Computed values

Formula, Symmetry, Case, Functional, Remark, Result
cubic Sc2O3, Ia-3, "Al–F complex (AlSc–FO), charge +1, C1 symmetry, atom: the defect's Al, with 5 O and 1 F as neighbours", r²SCAN, -, "on-site force constant (stiffest axis, with all other atoms held) 17.2 eV/Å²; on-site force constant (middle axis, with all other atoms held) 16.1 eV/Å²; on-site force constant (softest axis, with all other atoms held) 12.6 eV/Å²"
gaseous Se(NHMe)(NEtMe), -, name: (ethylmethylamido)(methylamido)selenium, B2GP-PLYP-D3(BJ)//ωB97X-D3(BJ), not checked against measurements, vertical ionization energy 8.25 eV
VSi2, P6_222, "free-standing [0001] NW (diameter 0.82 nm), wire stoichiometry V9Si18, 27 atoms in the 1D unit cell", PBEsol on rescaled r2SCAN geometries, another spin state competes, largest atomic magnetic moment 1.00 μB; lowest atomic magnetic moment (negative if opposed to the largest) -0.67 μB; net sum of the atomic magnetic moments (per 27-atom cell) 1.09 μB
"Si0.5Ge0.5(100)-(2×1), with one H on each dimer atom", -, "etch step (*Ge)2(*SiH)Ge• + COF2(g) → (*Ge)2(*SiH)GeF + COF(g) (the dangling bond taking F from COF2), 1.22 nm² cell", r2SCAN+rVV10, "its k-points omit Γ, so the gap may be too wide; one random arrangement of the alloy", "calculated gap of the thin slab with its surface states (before the step) 0.89 eV; calculated gap of the thin slab with its surface states (at the transition state) 0.71 eV; calculated gap of the thin slab with its surface states (after the step, with any gaseous product gone) 1.65 eV"
substitutional C on the O site near the amorphous Al2O3/bixbyite In2O3(001) interface, -, "in the bixbyite In2O3 region, d = 2.5 Å from interface 1", HISS, one site in one model; shallow levels aren't counted; the defect moves or rebonds away from this site; includes a wider rearrangement of the stack, stable charge with the Fermi level at the VBM of bixbyite In2O3 6 e; stable charge with the Fermi level at the CBM of bixbyite In2O3 2 e
slab of Si(110) whose top-layer atoms are each capped with one F, -, "etch step (*Si)(*SiF)SiF2 + F(g) → (*Si)SiF3 + *SiF• (F• breaking the Si-Si chain bond; once the site has reacted with 1 F2), cell area 1.25 nm²", rev-vdW-DF2//r2SCAN+rVV10, not checked against measurements, reaction energy (from the separated reactants to the product) -3.97 eV
"thermal ALD of W on W(110) from W(C6H6)2, then H2O", -, "doses: 10 Pa for 2 s then 100 Pa for 10 s, with 5 s purges", a mean-field microkinetic model on r2SCAN+rVV10//rev-vdW-DF2 (worse than guessing on published processes), "this model missed its lab check; the model has no sink for the precursor's carbon, so any that stays limits growth; saturation is unsure, as dense layers rebuild the surface; no growth of W, with solid WC favoured; that may be false, as this functional puts deposition too far uphill; the lack of growth may be false, as a ligand can't leave in the model", net W growth per cycle (100 °C) 0.00 atoms/nm²
five-coordinate site of GaF3(01-12), -, "ligand transfer F* + SiHCl(CH3)2 → H* + SiFCl(CH3)2, which hands H to a top Ga atom (originally bonded to 5 F), 2.01 nm² supercell", rev-vdW-DF2//r2SCAN+rVV10, not checked against measurements, "adsorption energy before reaction (negative if bound) -1.02 eV; reaction energy (from the separated reactants to the separated products) -0.29 eV; reaction energy (from the separated reactants to the adsorbed products, before desorption) -0.83 eV; desorption energy of the gaseous product 0.54 eV"
wurtzite ZnO(0001) slab between two RuAl(110) contacts held at equal potential, -, "film thickness 8 cation planes, CsCl-structured RuAl strained in-plane to match the film, atomically sharp interfaces, single-domain state", r2SCAN+rVV10, "this method missed its lab check; the electrode is strained by up to 6.2%; an electrode reconstructed; carriers spilled into the film in r2SCAN+rVV10, so barriers and fields reflect a pinned band edge, not the interface; includes any change in the interface's bonding", change in the electron barrier on polarization switching (pointing away from the electrode minus toward it) -1.23 eV; effective screening length -0.060 Å
a bilayer of H-MoSTe (S-Mo-Te from the bottom) on H-MoSTe (Te-Mo-S from the bottom) in AbA CbC stacking, -, "sites lettered from the bottom, anions in capitals", rev-vdW-DF2 with spin-orbit coupling, not checked against measurements, valence band maximum relative to the vacuum above (at Γ) -3.773 eV; share of the valence band maximum on layer 1 from the bottom 50 %; share of the valence band maximum on layer 2 from the bottom 50 %; conduction band minimum relative to the vacuum above (at 0.56 of the way from Γ to K) -3.602 eV; share of the conduction band minimum on layer 1 from the bottom 50 %; share of the conduction band minimum on layer 2 from the bottom 50 %
Mo(110) (clean surface), -, "Al atom (in C3H11AlN; bonded to 2 H and N, and to 3 Mo of the surface) of reacted AlH3(NMe3) (split into C3H11AlN (on Mo) and H (on Mo)), 0.89 nm⁻² coverage", r2SCAN ΔSCF on r2SCAN+rVV10 geometries, not checked against measurements; other products may be lower, "core-level Al 2p3/2 binding-energy shift (relative to Al bonded to 3 H and N in gaseous AlH3(NMe3), after adding the adsorbate-free surface's work function) -0.90 eV; initial-state part of the Al 2p3/2 shift (relative to Al bonded to 3 H and N in gaseous AlH3(NMe3), after adding the adsorbate-free surface's work function) 2.31 eV; final-state (screening) part of the Al 2p3/2 shift (relative to Al bonded to 3 H and N in gaseous AlH3(NMe3), after adding the adsorbate-free surface's work function) -3.21 eV"
reactant complex of the gas-phase reaction HfCpCl3 + Si(OH)3(Si(OH)3) → Hf(Si(OH)3)Cl3 + Si(OH)3(cyclo[CHCHCHCHCH]), -, "singlet; second reactant: a molecular model of an oxygen vacancy, which is an Si-Si bond; surface modeled: silica", ωB97X-D3(BJ), -, Hf-C distance (bond that the reaction breaks) 2.48 Å; Hf-C Mayer bond order (bond that the reaction breaks) 1.94; Si-Si distance (bond that the reaction breaks) 2.31 Å; Si-Si Mayer bond order (bond that the reaction breaks) 0.89; Hf-Si distance (bond that the reaction forms) 3.60 Å; Hf-Si Mayer bond order (bond that the reaction forms) 0.00
HfAl2O5 glass, -, "reaction Al-O + HCl → Al-Cl + H-O of one molecule with one Al-O bond, representative scissile bond of 1.85 Å, attacked Al center 4-fold coordinated by O, departing O 3-fold by Al, angled 119° and 121° from that bond", r2SCAN+rVV10, this method missed its lab check on reaction energies; a learned potential made the glass; other bonds change too; the search is unsure in glasses with a metal; the molecule falls apart with no barrier; includes a lasting rearrangement of the glass, "reaction energy (from the free gas and the empty glass, negative if favourable) 1.72 eV"
ordered Ga0.875Al0.125As, F-43m, "Y at the Ga position (YGa), ordered alloy, 24g, As×4 at 2.46 Å on average", r²SCAN, -, Bader charge of the Y atom (defect charge 0) 1.80 e
diamond-cubic Ge, Fd-3m, "interstitial vanadium (V, which isn't a vacancy), at the measured lattice, charge +1, spin 2, about Td symmetry, nucleus: V with 10 Ge at 2.57 to 2.87 Å, part of the defect and with the most spin", r2SCAN on HSE06 geometries, "transition-metal guests' couplings missed their lab check; a mean over unlike nuclei or directions; the orbital term is left out, and may be large", isotropic ⁵¹V hyperfine coupling a -20.5 MHz; axial ⁵¹V hyperfine coupling b (A∥ = a + 2b) 0.00 MHz
the reaction SiI3* → SiI2* + I* on Ni-terminated δ-Ni2Si(100) (axes b < a < c) precovered with 13.4 Si per nm², -, 1.05 nm² cell, optB88-vdW//rev-vdW-DF2, the same calculation in rev-vdW-DF2 missed its lab check on clean surfaces' barriers; the surface itself rearranges; the clean surface's value is doubtful, "energy of the transition state less that on the clean surface, both relative to the gas 1.63 eV"